Simulation summary

| Compound | Space group | Case | Theory | Remark | Result |
|---|---|---|---|---|---|
| YIr2B2C | I4/mmm | - | r²SCAN | - | intrinsic resistivity at 300 K 14.6 μΩ-cm |
| Ag4Al3 | Immm | -2% biaxial strain in the (001) plane | r²SCAN | without LO-TO splitting | highest Γ-point phonon frequency 295 1/cm |
| Mn<sub>2</sub>CoSn | F-43m, No. 216 | -2% biaxial strain in the (111) plane | MACE-MPA-0 (machine-learned potential) | - | mean atomic volume 13.4 Å³ per atom |
| CdSbP | C2 | +0.5% uniaxial strain along [100] | MACE-MPA-0 (machine-learned potential) | - | mean atomic volume 27.9 Å³ per atom |
| CaZnSi2N4 | I-4 | - | GGA-PBEsol | - | static dielectric constant ε<sub>0</sub> 12.2 |
| B11 TiAu | P4/nmm, No. 129 | +3.38% shear strain between [110] and [001] | GGA-PBEsol | - | DOS within ~0.2 eV of E<sub>F</sub> 0.521 states/eV per atom; mean carrier speed at the Fermi energy 4.134 10⁵ m/s; total energy per atom referenced to zero strain 5.774 meV/atom; σ<sub>shear</sub> 3.358 GPa |
| Fe3Si | I4/mmm | - | MACE-MPA-0 (machine-learned potential) | - | highest Γ-point phonon frequency of the simulation cell 311.4 1/cm |
| Al<sub>3</sub>BN<sub>4</sub> | R3m, No. 160 | - | MACE-MPA-0 (machine-learned potential) | - | ΔH<sub>f</sub> -1.14 eV/atom |
| LiBaZnF6 | P312 | - | mBEEF | doubtful: a missing or small moment may come from starting with too little spin, or none | DOS within ~0.2 eV of E<sub>F</sub> 1.016 states/eV per atom |
| ScAlRh2 | Immm | - | SevenNet-l3i5 (machine-learned potential) | - | highest Γ-point phonon frequency of the simulation cell 305.1 1/cm |
| WV<sub>3</sub>Si<sub>3</sub>Ge | Pm, No. 6 | - | BEEF-vdW | doubtful: it includes the strain energy of another functional's geometry | ΔH<sub>f</sub> -0.17 eV/atom |
| YScIn2N4 | I4/mmm | at 8 GPa | r²SCAN | - | computed band gap 0.69 eV |
| Li3SO4F | P-43m | - | GGA-PBEsol | - | direction-averaged optical dielectric constant 2.470; n<sub>∞</sub> (orientational average) 1.572; birefringence (n<sub>e</sub> − n<sub>o</sub>) 0.000 |
| vanadium monoselenide | P6<sub>3</sub>/mmc, No. 194 | -2% uniaxial strain along [0001] | PBEsol+DMFT | not the ground state | maximum PM-phase persistent d-shell moment 2.933 μB; maximum equal-time d-shell moment 3.088 μB |
| In<sub>3</sub>P<sub>2</sub>Sb | I-4m2, No. 119 | at 3 GPa | r²SCAN | - | mean atomic volume 27.4 Å³ per atom |
| ScPdGe | P-62m | on the lattice of TiPdGe | HSE03 | - | DOS within ~0.2 eV of E<sub>F</sub> 0.457 states/eV per atom |
| ScZr<sub>3</sub>N | Pm-3m, No. 221 | - | HSE | - | mean atomic volume 18.9 Å³ per atom |
| BeCdZn<sub>2</sub>Se<sub>4</sub> | R3m, No. 160 | - | r²SCAN | - | mass per unit volume 5.181 g/cm^3; average distance from each atom to its closest neighbor 2.395 angstrom; unit-cell edge length a 3.985 angstrom; c-axis length 39.71 angstrom; average of the 4 shortest interatomic distances from the Se site 2.460 angstrom |
| LaAgTe<sub>2</sub> | P2<sub>1</sub>2<sub>1</sub>2<sub>1</sub>, No. 19 | - | optB88-vdW | doubtful: it includes the strain energy of another functional's geometry | ΔH<sub>f</sub> -1.01 eV/atom |
| CsGeTeS<sub>2</sub> | P1, No. 1 | - | GGA-PBEsol | - | arithmetic mean of the Voigt and Reuss shear moduli 6.79 GPa; Young's modulus (Voigt–Reuss–Hill average) 17.56 GPa; polycrystalline Poisson's ratio ν (Hill average) 0.293; longitudinal wave speed c<sub>L</sub> in a polycrystal 2.429 km/s; v<sub>t</sub> (polycrystal) 1.313 km/s |
| CsMg<sub>4</sub>PAs<sub>2</sub> | P4/mmm, No. 123 | -1% biaxial strain in the (100) plane | r²SCAN | - | static dielectric constant ε<sub>0</sub> 11.8 |
| stannite-type CuMn<sub>2</sub>InSe<sub>4</sub> | - | -0.75% biaxial strain in the (001) plane | r²SCAN+rVV10 | - | maximum spin magnetic moment on a single atom 4.324 μB; total energy per atom referenced to zero strain 0.443 meV/atom; mean in-plane stress σ<sub>∥</sub> (positive = tensile) -0.390 GPa |
| sodium hexachlorostannate | P-31m, No. 162 | - | r²SCAN+D3(BJ)-ATM | - | highest Γ-point phonon frequency of the simulation cell 309.0 1/cm |
| Cs<sub>2</sub>Na<sub>2</sub>HgP<sub>2</sub> | R-3m, No. 166 | - | GGA-PBEsol | without LO-TO splitting | highest Γ-point phonon frequency 338 1/cm |